{"compound": "trigonal HfTaGaC", "space_group": "P3̄m1, #164", "method": "DFT (PBEsol)", "formation energy [eV per atom]": -0.70}